We ran r2SCAN on HSE06 geometries on Cl incorporated on the O sublattice neighboring Mg incorporated on the Zr sublattice in monoclinic zirconium(IV) oxide (P2₁/c) (charge -2, spin 1/2, on the O site with 3 Zr at a mean 2.09 Å, about C1 symmetry, nucleus: Zr with 7 O at 2.05 to 2.29 Å, 3.29 Å from the atom with the most spin) (remark: hardly checked against measurements for such a metal; the orbital term is left out, and may be large; the isotropic part lacks core polarization; in a test radical the isotropic part was over 25% off the all-electron value) and found that its ⁹¹Zr dipolar hyperfine term T (A∥ = a_iso + 2T) is -1.07 MHz. When W incorporated on the Hf sublattice neighboring H in an interstitial position in ordered Hf₀.₅Zr₀.₅O₂ (Pc) (polar orthorhombic phase, Hf and Zr in alternate (001) planes, charge -2, spin 1/2, about C1 symmetry, nucleus: Zr with 7 O at 2.05 to 2.22 Å, 3.44 Å from the atom with the most spin) is calculated with r2SCAN on HSE06 geometries (remark: hardly checked against measurements for such a metal; the isotropic part lacks core polarization; in a test radical the isotropic part was over 25% off the all-electron value), the ⁹¹Zr dipolar hyperfine term T (A∥ = a_iso + 2T) is -0.50 MHz.